First-principles data

compound & system & method & remark & initial-state O 1s binding-energy shift (relative to its element's mean in the defect-free film) [eV] & initial-state O 1s binding-energy shift (relative to the same atom without the defect) [eV] \\
\hline
a-InGaZnO$_{4}$ & O atom (bonded to 2 Ga and 2 Zn; 3.98 Å from the defect) at an O vacancy (charge 0; the missing O was bonded to 2 In, 1 Ga and 1 Zn; nearest metals In at 1.9 Å, Zn at 2.0 Å, Ga at 2.0 Å, In at 2.1 Å and Zn at 3.3 Å) & DFT-r2SCAN & not checked against measurements; a learned potential made the glass; with the core hole its sign may differ & 0.12 & 0.11 \\